Computed values

ωB97M(2)//PBE0-D3(BJ) run on gas-phase reaction Ba(Me-amd)2 → Ba(Me-amd) + Me-amd, Me-amd: N,N'-dimethylacetamidinato (remark: not checked against measurements) finished: bond dissociation enthalpy, ΔH_298 = 372.8 kJ/mol
r2SCAN ΔSCF on HSE06 geometries run on Al2O3/4H-SiC(0001) interface, C atom (bonded to 3 Si at 1.87 to 1.90 Å and 1 Al at 1.99 Å; 3.0 Å from the defect's centre; 0.8 Å into the 4H-SiC from the interface at the C face (000-1) of 4H-SiC) at a C dangling bond (backed by three Si) (charge 0; spin moment 1 μB; 1.1 Å into the 4H-SiC from the interface at the C face (000-1) of 4H-SiC) in a stack (remark: atoms' shifts narrowly missed their lab check; one small model of the interface; the mean of any spin-split line) finished: ΔEB(C 1s) relative to the same atom in the defect-free system = -0.02 eV
r2SCAN molecular dynamics run on hafnium oxide, PKA on the O sublattice, monoclinic baddeleyite structure, axes a < b < c, β = 99°, bonded to 3 Hf, 192-atom cell at 0 K, kicked along [-1 -0.35 0.36], 68° from pointing at a bonded neighbour, on a line that passes 0.8 Å from the Hf atom 3.5 Å ahead (remark: this method missed its lab check in oxides) finished: displacement threshold energy Ed for creating a stable defect of any kind = 34.2 eV, minimum recoil energy to create a vacancy–interstitial pair of either the recoiling atom or another atom = 34.2 eV
ωB97M-V//ωB97X-D3(BJ) run on gas-phase DEA pathway from Ir(SiH3)(CO)2 to the fragment anion SiH3⁻ and its neutral counterpart Ir(CO)2 (remark: not checked against measurements; includes a large, rough spin-orbit shift) finished: thermochemical threshold at 0 K = 1.25 eV